Simulation summary

## near-interfacial V_O defect with one H atom added, a-HfO2 on a-InGaZn4O7, 0.9 Å into the amorphous InGaZn4O7 from interface 2
TASK results
remark: one site in one model; the glass itself may hold the carrier; the passivant doesn't stay bonded at the defect; a nearby site is lower; a lower state of another sort isn't counted; includes a wider rearrangement of the stack; the same calculation in HSE06 missed its lab check
thermodynamic transition level ε(+2/+1) relative to the valence band maximum of amorphous InGaZn4O7: 2.01 eV

## near-interfacial V_O defect with one N atom added, a-Al2O3 on a-InGaZn4O7, 0.2 Å into the amorphous InGaZn4O7 from interface 2
TASK results
remark: one site in one model; includes a wider rearrangement of the stack; the same calculation in HSE06 missed its lab check
thermodynamic transition level ε(+3/-1) relative to the valence band maximum of amorphous InGaZn4O7: 1.03 eV